{"formula": "MgYAu2Ga2", "sg": "P-3m1", "xc": "vdW-DF3-opt2", "D(E) averaged from about 0.2 eV below to about 0.2 eV above E_F [states/eV per atom]": 0.455}
{"formula": "K₃O₄Cl", "sg": "I4/mmm, tetragonal", "xc": "DFT (PBEsol)", "D(E) averaged from about 0.2 eV below to about 0.2 eV above E_F [states/eV per atom]": 1.452, "polycrystalline shear modulus in the Voigt-Reuss-Hill approximation [GPa]": 9.20, "polycrystalline Young's modulus (Hill) [GPa]": 24.25, "elastic stiffness constant C11 [GPa]": 35.06, "elastic stiffness constant C12 [GPa]": 21.98, "elastic stiffness constant C13 [GPa]": 6.68}
{"formula": "HfW", "sg": "P4/nmm, tetragonal", "xc": "DFT-LDA", "D(E) averaged from about 0.2 eV below to about 0.2 eV above E_F [states/eV per atom]": 1.177, "avg. Fermi velocity v_F [10⁵ m/s]": 3.692}
{"formula": "TaNb₃CN", "sg": "Cm, monoclinic", "case": "in the unit cell of TaMo₃CN", "xc": "DFT-LDA", "D(E) averaged from about 0.2 eV below to about 0.2 eV above E_F [states/eV per atom]": 0.644}
{"formula": "PbVO₂H", "sg": "P4/mmm, tetragonal", "case": "in the unit cell of BaVO₂H", "xc": "SOGGA", "D(E) averaged from about 0.2 eV below to about 0.2 eV above E_F [states/eV per atom]": 0.440, "spin polarisation near the Fermi level [%]": 51.50, "maximum spin magnetic moment on a single atom [μ_B]": 1.520}
{"formula": "AuMgCuZn", "sg": "F4̄3m, cubic", "xc": "HSEsol", "D(E) averaged from about 0.2 eV below to about 0.2 eV above E_F [states/eV per atom]": 0.224, "avg. Fermi velocity v_F [10⁵ m/s]": 14.69}
{"formula": "PtAl₄Si", "sg": "P4/mmm, tetragonal", "xc": "rev-vdW-DF2", "D(E) averaged from about 0.2 eV below to about 0.2 eV above E_F [states/eV per atom]": 0.284}
{"formula": "ZrTiTa₂Mo₆", "sg": "Amm2, orthorhombic", "xc": "WC", "D(E) averaged from about 0.2 eV below to about 0.2 eV above E_F [states/eV per atom]": 0.868}
{"formula": "LiIrBi₂O₆", "sg": "R3, rhombohedral", "case": "(112̄0) biaxial strain, ε = -2.4%", "xc": "LAK", "D(E) averaged from about 0.2 eV below to about 0.2 eV above E_F [states/eV per atom]": 0.438}
{"formula": "Zn₂Pb₂Bi₃As", "sg": "C2, monoclinic", "xc": "HSE06 hybrid DFT", "D(E) averaged from about 0.2 eV below to about 0.2 eV above E_F [states/eV per atom]": 0.083, "polycrystalline shear modulus in the Voigt-Reuss-Hill approximation [GPa]": 17.62, "polycrystalline Young's modulus (Hill) [GPa]": 45.98, "Poisson's ratio (Voigt–Reuss–Hill average)": 0.305, "longitudinal sound speed in the polycrystalline material [km s⁻¹]": 2.852, "transverse elastic wave velocity in the polycrystal [km s⁻¹]": 1.512}
{"formula": "Pd₂CuIn", "sg": "P4/mmm, tetragonal", "xc": "DFT-LDA", "D(E) averaged from about 0.2 eV below to about 0.2 eV above E_F [states/eV per atom]": 0.236, "avg. Fermi velocity v_F [10⁵ m/s]": 6.342}
{"formula": "La₂AsSe", "sg": "P4/mmm, tetragonal", "xc": "DFT (PBEsol)", "D(E) averaged from about 0.2 eV below to about 0.2 eV above E_F [states/eV per atom]": 0.398, "avg. Fermi velocity v_F [10⁵ m/s]": 6.444, "polycrystalline shear modulus in the Voigt-Reuss-Hill approximation [GPa]": 41.48, "polycrystalline Young's modulus (Hill) [GPa]": 105.2, "elastic stiffness constant C11 [GPa]": 127.1, "elastic stiffness constant C12 [GPa]": 77.67}
{"formula": "CdNbPt₂", "sg": "P4/mmm, tetragonal", "xc": "r2SCAN+rVV10", "D(E) averaged from about 0.2 eV below to about 0.2 eV above E_F [states/eV per atom]": 0.377, "avg. Fermi velocity v_F [10⁵ m/s]": 6.588}
{"formula": "Y3PtZn3Si2", "sg": "P-62m", "xc": "DFT (PBEsol)", "D(E) averaged from about 0.2 eV below to about 0.2 eV above E_F [states/eV per atom]": 0.429, "polycrystalline shear modulus in the Voigt-Reuss-Hill approximation [GPa]": 54.59, "polycrystalline Young's modulus (Hill) [GPa]": 138.4, "elastic stiffness constant C11 [GPa]": 152.1, "elastic stiffness constant C12 [GPa]": 43.00, "elastic stiffness constant C13 [GPa]": 91.84}
{"formula": "Ti₃NbN₄", "sg": "Pm3̄m, cubic", "xc": "GAM", "D(E) averaged from about 0.2 eV below to about 0.2 eV above E_F [states/eV per atom]": 0.470, "polycrystalline shear modulus in the Voigt-Reuss-Hill approximation [GPa]": 165.8, "polycrystalline Young's modulus (Hill) [GPa]": 411.1, "elastic stiffness constant C11 [GPa]": 582.7, "elastic stiffness constant C12 [GPa]": 103.1, "elastic stiffness constant C44 [GPa]": 129.1}
{"formula": "Sc₂SeS", "sg": "P6₃/mmc, hexagonal", "xc": "DFT-LDA", "D(E) averaged from about 0.2 eV below to about 0.2 eV above E_F [states/eV per atom]": 0.348}
{"formula": "BaLaAu2Sn2", "sg": "P-3m1", "case": "+1.5% uniaxial strain along [0001]", "xc": "HSE06 hybrid DFT", "D(E) averaged from about 0.2 eV below to about 0.2 eV above E_F [states/eV per atom]": 0.558}
{"formula": "Ir2B3", "sg": "P63/mmc", "xc": "DFT-LDA", "D(E) averaged from about 0.2 eV below to about 0.2 eV above E_F [states/eV per atom]": 0.226}
{"formula": "YNb₂Ru₃", "sg": "P4/mmm, tetragonal", "xc": "DFT-LDA", "D(E) averaged from about 0.2 eV below to about 0.2 eV above E_F [states/eV per atom]": 0.921}
{"formula": "MnFeTe₂", "sg": "P4̄m2, tetragonal", "xc": "HSE06 hybrid DFT", "D(E) averaged from about 0.2 eV below to about 0.2 eV above E_F [states/eV per atom]": 0.280, "spin polarisation near the Fermi level [%]": 39.96, "maximum spin magnetic moment on a single atom [μ_B]": 4.063}
{"formula": "HfTi2B6", "sg": "P6/mmm", "xc": "DFT (PBEsol)", "D(E) averaged from about 0.2 eV below to about 0.2 eV above E_F [states/eV per atom]": 0.134}
{"formula": "Rh₂CdLi₃", "sg": "Cmmm, orthorhombic", "xc": "DFT (PBEsol)", "D(E) averaged from about 0.2 eV below to about 0.2 eV above E_F [states/eV per atom]": 0.436}
{"formula": "Mg6CuZn", "sg": "I4/mmm", "xc": "r2SCAN meta-GGA", "D(E) averaged from about 0.2 eV below to about 0.2 eV above E_F [states/eV per atom]": 0.349}
{"formula": "Au2Ni2SnSb", "sg": "I4mm", "xc": "DFT-LDA", "D(E) averaged from about 0.2 eV below to about 0.2 eV above E_F [states/eV per atom]": 0.648}
{"formula": "YRh2Sn", "sg": "I4/mmm", "xc": "r2SCAN meta-GGA", "D(E) averaged from about 0.2 eV below to about 0.2 eV above E_F [states/eV per atom]": 0.380, "avg. Fermi velocity v_F [10⁵ m/s]": 5.702, "orientationally averaged unscreened plasma frequency [eV]": 4.577, "intraband plasma frequency ω_p (E ∥ ab) [eV]": 2.546, "c-axis Drude plasma frequency [eV]": 7.063, "orientationally averaged ρλ figure of merit [10⁻¹⁶ Ω m²]": 16.04}
{"formula": "Hf₂TaSe₄Te₂", "sg": "P3m1, trigonal", "case": "+1% axial strain along [11̄00] at fixed cross-section", "xc": "HSEsol+SOC", "D(E) averaged from about 0.2 eV below to about 0.2 eV above E_F [states/eV per atom]": 0.307}
{"formula": "Ba2FeO3", "sg": "Immm", "xc": "r2SCAN-L", "D(E) averaged from about 0.2 eV below to about 0.2 eV above E_F [states/eV per atom]": 0.180, "spin polarisation near the Fermi level [%]": -38.61, "maximum spin magnetic moment on a single atom [μ_B]": 2.789}
{"formula": "Nb3Se2Te4", "sg": "P3m1", "case": "at 4 GPa", "xc": "r2SCAN+rVV10+SOC", "D(E) averaged from about 0.2 eV below to about 0.2 eV above E_F [states/eV per atom]": 0.932}
{"formula": "BiSbAs₂", "sg": "R3m, rhombohedral", "xc": "PBEsol+D3", "D(E) averaged from about 0.2 eV below to about 0.2 eV above E_F [states/eV per atom]": 0.238}
{"formula": "Ca₂PdSi", "sg": "Amm2, orthorhombic", "xc": "HSE06 hybrid DFT", "D(E) averaged from about 0.2 eV below to about 0.2 eV above E_F [states/eV per atom]": 0.416, "avg. Fermi velocity v_F [10⁵ m/s]": 4.933}
{"formula": "TiW", "sg": "Fd3̄m, cubic", "case": "in the unit cell of VW", "xc": "HSE06 hybrid DFT", "D(E) averaged from about 0.2 eV below to about 0.2 eV above E_F [states/eV per atom]": 1.012, "avg. Fermi velocity v_F [10⁵ m/s]": 5.705}
{"formula": "PtAg₃Zn₄", "sg": "P4/mmm, tetragonal", "xc": "LAK", "D(E) averaged from about 0.2 eV below to about 0.2 eV above E_F [states/eV per atom]": 0.265}